Computed values

HfTiMoCo [#99] was studied in r2SCAN, where its logarithmic derivative of the magnetic moment with respect to volume equals 2.45 and its bulk modulus B equals 159 GPa. SrV₆O₁₁ [#9] was studied in r²SCAN+U, where its logarithmic derivative of the magnetic moment with respect to volume equals 0.23 and its bulk modulus B equals 191 GPa. Sr2Ga3Al4Ge [P-4m2] was studied in r2SCAN, where its volume per atom equals 21 A^3/atom. Pb₅Ga₂Cl₁₂ [#12] was studied in r²SCAN+rVV10, where its energy above the ground-state hull equals 111 meV per atom, its cohesive energy E_c equals 3.21 eV per atom, its volumetric mass density equals 5.01 g cm⁻³ and its ΔE_f with SOC equals -1.160 eV per atom. Ti₈FeNi₃ [#123] was studied in r2SCAN, where its average interband ε₂ between 800 and 2500 nm equals 42. CaLa₃Bi₂ [#115] was studied in r²SCAN+rVV10, where its total magnetic moment per atom equals 0.0 μB/atom. RuBr2F6 [P-1] was studied in r²SCAN+rVV10, where its total magnetic moment per atom equals 0.0 μB/atom. Y₃NiPt₂Sn₃ [#189] was studied in r2SCAN, where its volume per atom equals 21 A^3/atom.